DFT results

GeSnC (space group P2/c)
functional: BEEF-vdW
remark: doubtful: it includes the strain energy of another functional's geometry
total energy with respect to the I41md-ordered phase: -103.2 meV per atom

AlO4Pt (space group Pmmm)
functional: PET-OMAD-S (machine-learned potential)
total energy with respect to the I41md-ordered phase: 117.9 meV per atom

O4SiW (space group Pmm2), Pmm2 chemical order, 40% hetero-pairs
functional: LAK
remark: doubtful: it includes the strain energy of another functional's geometry
total energy with respect to the I41md-ordered phase: -18.20 meV per atom

IrO4Ti (space group Pmmm)
functional: HSE06
remark: doubtful: it includes the strain energy of another functional's geometry
total energy with respect to the I41md-ordered phase: -27.07 meV per atom

ZrSnO4 (space group P-421m)
functional: PBEsol
total energy with respect to the I41md-ordered phase: 0.008 meV per atom

AlIrO4 (space group Cmmm)
functional: MACE-MPA-0 (machine-learned potential)
total energy with respect to the I41md-ordered phase: 31.80 meV per atom

NOZr4 (space group Pmmm)
functional: MACE-MPA-0 (machine-learned potential)
total energy with respect to the I41md-ordered phase: 0.491 meV per atom